Simulation summary

Formula  Space group  Case  Functional  Remark  Total spin magnetic moment of the cell [Bohr magnetons]  Largest atomic spin magnetic moment [Bohr magnetons]
wurtzite AlN  P63mc  O substituting for N, 1 in 18  DFT (PBEsol)  doubtful  0.481  0.027